Calculations on CaF2-type iron disilicide ((111) in-plane biaxial strain of +1.5%) with vdW-DF-cx yield a DOS within ~0.2 eV of EF of 0.868 states/eV per atom, an average electron speed at the Fermi level of 4.006 10⁵ m/s, a total energy per atom referenced to zero strain of 3.118 meV per atom and an average in-plane stress (tensile positive) of 2.506 GPa.
Calculations on Nb₄Cu (Fmmm, #69) with BEEF-vdW yield a DOS within ~0.2 eV of EF of 0.912 states/eV per atom.
Calculations on Y₄CoCuS₂ (Amm2, #38) (under biaxial strain of +3% in the (001) plane, other dimensions fixed) with LDA yield a DOS within ~0.2 eV of EF of 0.657 states/eV per atom.
With r²SCAN, we obtain for MnIrCoSn (F-43m) a DOS within ~0.2 eV of EF of 0.300 states/eV per atom, an average electron speed at the Fermi level of 6.192 10⁵ m/s, a spin polarization P close to the Fermi level of 50.08 %, an isotropic shear modulus μ (Hill approximation) of 72.36 GPa, a Young's modulus E in the Hill approximation of 191.9 GPa and an elastic stiffness constant C11 of 235.6 GPa.
Calculations on NbPtSe₂Te₂ (P3̄m1, #164) with vdW-DF-cx yield a DOS within ~0.2 eV of EF of 0.432 states/eV per atom.
With LDA+SOC, we obtain for UPd₂Sn₃ (P6/mmm, #191) (remark: not the ground state) a DOS within ~0.2 eV of EF of 1.453 states/eV per atom, a highest spin magnetic moment among all atomic sites of 2.084 Bohr magnetons and a maximum on-site orbital magnetic moment (absolute value) of 3.417 Bohr magnetons.
Calculations on γ-TiCu (under +1.5% shear between [001] and [100]) with GGA-PBEsol yield a DOS within ~0.2 eV of EF of 0.602 states/eV per atom, an average electron speed at the Fermi level of 3.901 10⁵ m/s, a total energy per atom referenced to zero strain of 0.947 meV per atom and a shearing stress of 1.450 GPa.
With SCAN, we obtain for K2BaIrO5 (Immm) a DOS within ~0.2 eV of EF of 0.665 states/eV per atom.
Calculations on Cu₂RhCo₄Ni (P4/mmm, #123) with rVV10 yield a DOS within ~0.2 eV of EF of 1.335 states/eV per atom, a spin polarization P close to the Fermi level of -71.65 %, an isotropic shear modulus μ (Hill approximation) of 70.13 GPa, a Young's modulus E in the Hill approximation of 186.7 GPa, an elastic stiffness constant C11 of 230.1 GPa and an elastic stiffness constant C12 of 181.4 GPa.
Calculations on CeSF (P4/nmm) (+0.75% biaxial strain in the (001) plane) with r²SCAN (remark: doubtful: the average over energy may be far from the value at the Fermi level itself, and can even change the other way) yield a DOS within ~0.2 eV of EF of 1.590 states/eV per atom.
With LDA, we obtain for FeRu₅Si₄ (P4/mmm, #123) (remark: not the ground state; doubtful) a DOS within ~0.2 eV of EF of 0.475 states/eV per atom.
With SG4, we obtain for MgAl₂B₆ (P6/mmm, #191) a DOS within ~0.2 eV of EF of 0.093 states/eV per atom.
Calculations on EuCuBi (P6₃/mmc, #194) with r²SCAN (remark: doubtful: the average over energy may be far from the value at the Fermi level itself, and can even change the other way) yield a DOS within ~0.2 eV of EF of 0.728 states/eV per atom and a spin polarization P close to the Fermi level of 98.39 %.
Calculations on Zr₂Ti₂Zn (Cmmm, #65) (with the lattice vectors of Zr₂Ti₂Ag) with HSE yield a DOS within ~0.2 eV of EF of 0.774 states/eV per atom.
Calculations on La₂Ni₃ZnSb₄ (P4̄m2, #115) (under uniaxial strain of +1% in the [110] direction) with OFR2 (remark: doubtful: the average over energy may be far from the value at the Fermi level itself, and can even change the other way) yield a DOS within ~0.2 eV of EF of 0.396 states/eV per atom.
With LDA, we obtain for MnAuNiAl (Pmmm, #47) (remark: not the ground state) a DOS within ~0.2 eV of EF of 0.763 states/eV per atom, an average electron speed at the Fermi level of 2.164 10⁵ m/s, a spin polarization P close to the Fermi level of -76.80 %, an isotropic shear modulus μ (Hill approximation) of 73.81 GPa, a Young's modulus E in the Hill approximation of 195.6 GPa and a highest spin magnetic moment among all atomic sites of 2.897 Bohr magnetons.
Calculations on HfPdP (P6̄2m, #189) (with the lattice vectors of HfPdAs) with HSE yield a DOS within ~0.2 eV of EF of 0.422 states/eV per atom.
Calculations on HfIrCu (Cmcm) with r2SCAN+rVV10 yield a DOS within ~0.2 eV of EF of 0.560 states/eV per atom.
With HSE, we obtain for RbNa₂Bi (Cmcm, #63) a DOS within ~0.2 eV of EF of 0.088 states/eV per atom.
With GFN1-xTB (tight binding), we obtain for Ge₅Si₄C (Imm2, #44) (pressure: 5 GPa) a DOS within ~0.2 eV of EF of 0.084 states/eV per atom.
With AM05, we obtain for PbHgSSe (R-3m) a DOS within ~0.2 eV of EF of 0.096 states/eV per atom.
With WC, we obtain for CaInSn₄ (Immm, #71) (with the lattice vectors of SrInSn₄) a DOS within ~0.2 eV of EF of 0.455 states/eV per atom.
With r²SCAN, we obtain for LaIr2GeSi (I4mm) a DOS within ~0.2 eV of EF of 0.326 states/eV per atom.
Calculations on fluorite-type tin dioxide (Fm3̄m, #225) with LDA yield a DOS within ~0.2 eV of EF of 0.052 states/eV per atom.
Calculations on TiTa₂Ge₂ (P4/mbm, #127) (under +6.75% shear between [001] and [100]) with r²SCAN yield a DOS within ~0.2 eV of EF of 0.308 states/eV per atom, a total energy per atom referenced to zero strain of 30.39 meV per atom and a shearing stress of 8.820 GPa.
With r²SCAN, we obtain for Zr₂TiRh₃ (Immm, #71) (under uniaxial strain of +3% in the [001] direction) a DOS within ~0.2 eV of EF of 0.396 states/eV per atom, a total energy per atom referenced to zero strain of 7.527 meV per atom and a uniaxial tensile stress (negative in compression) of 4.896 GPa.
With GGA-PBEsol, we obtain for Ni₃AgCuGa₃ (Pmm2, #25) (pressure: 8 GPa) a DOS within ~0.2 eV of EF of 0.464 states/eV per atom.
With mBEEF, we obtain for La₂In₂Ge₂O (I4/mmm, #139) (with the lattice vectors of La₂Y₂Ge₂O) a DOS within ~0.2 eV of EF of 0.475 states/eV per atom.
Calculations on Cu₃AuSn₆ (R3̄m, #166) with vdW-DF-C09 yield a DOS within ~0.2 eV of EF of 0.413 states/eV per atom.
With HSE, we obtain for SrMnP (P4/nmm, #129) (pressure: 3 GPa) (remark: doubtful: the cell isn't fully relaxed) a DOS within ~0.2 eV of EF of 0.400 states/eV per atom, a spin polarization P close to the Fermi level of -38.09 % and a highest spin magnetic moment among all atomic sites of 3.767 Bohr magnetons.
Calculations on Fe₆Co (R3̄m, #166) (pressure: 1.5 GPa) with MS-B86bl yield a DOS within ~0.2 eV of EF of 0.739 states/eV per atom, a spin polarization P close to the Fermi level of 35.72 % and a highest spin magnetic moment among all atomic sites of 2.535 Bohr magnetons.
Calculations on Co3Ni (P63/mmc) (-0.8% uniaxial strain along [1-100]) with r²SCAN yield a DOS within ~0.2 eV of EF of 0.546 states/eV per atom, a spin polarization P close to the Fermi level of -55.38 % and a highest spin magnetic moment among all atomic sites of 1.846 Bohr magnetons.